First-principles data

Formula  Space group  System  Theory  Remark  Static dielectric constant ε$_0$
tetragonal NaCsS  P4/nmm  -  DFT (PBE)  -  10.0
rhombohedral ordered Mg$_{0.5}$Cd$_{0.5}$Te  R3m  +1.5% biaxial strain in the (0001) plane  DFT (PBEsol)  doubtful  9.8
hexagonal Ba$_2$H$_3$NO$_6$  P$\bar{6}$2m  -1% uniaxial strain along [0001]  DFT (PBEsol)  -  10.0
rhombohedral boron subphosphide  R$\bar{3}$m  at 3 GPa  DFT (PBE)  -  7.8